Ba2BiInS5 [Cmc21] was studied in G₀W₀@r2SCAN, where its calculated excess of the least direct gap over the band gap by G0W0, before the exciton equals 0.45 eV.